Simulation summary

Q: What does MACE-MPA-0 (machine-learned potential) give for Sc2TiBiO6 (R3)?
A: The volume per atom is 12.7 Å3/atom.

Task: estimate the DFT (r2SCAN) result for Cu2CdGeSe2Te2 (P1, no. 1) (P1 ordering, 67% unlike pairs).
Answer: lattice parameter along the a axis 5.914 Å, b 5.906 Å, c lattice constant 7.260 Å, crystal density 5.819 g cm⁻³ and mean nearest-neighbour distance 2.485 Å

Q: What does DFT (r2SCAN) give for Ir2Ni (P-3m1, no. 164) (biaxial ε_∥ = -1.5%, (11-20) plane)?
A: The density of electronic states g(E) within roughly 0.2 eV on either side of the Fermi level is 1.123 states/eV per atom, the mean carrier speed at the Fermi energy is 4.473 10⁵ m/s, the strain energy is 12.30 meV atom⁻¹ and the average of the two in-plane principal stresses (tension taken as positive) is -10.30 GPa.

Q: What does OFR2 give for ScCrO4 (I41/amd) (spins alternating (001) planes) (remark: doubtful: it includes the strain energy of another functional's geometry)?
A: The ΔE vs. ferromagnetic start is 35.98 meV per Cr atom.